DFT results

Crystal	Space group	Method	Remark	Result
C4H4BBr	P2_12_12, #18	G0W0 with the Bethe-Salpeter equation (from r2SCAN)	-	computed optical gap by G0W0 and the Bethe-Salpeter equation 2.07 eV; energy of the lowest direct exciton by G0W0 and the Bethe-Salpeter equation 2.12 eV; computed binding energy of the exciton that the optical gap counts 2.16 eV
SnGeS2	Pmn21	G0W0 with the Wannier-Mott model (from r2SCAN)	estimated for the indirect exciton, with the direct one at 1.69 eV, and with the binding by the Wannier-Mott model	computed optical gap by G0W0 and the Bethe-Salpeter equation 1.30 eV